Simulation summary

Q: What does r2SCAN give for Ti4Mo3 (R-3m)?
A: The ΔE<sub>f</sub> is -0.05 eV atom⁻¹.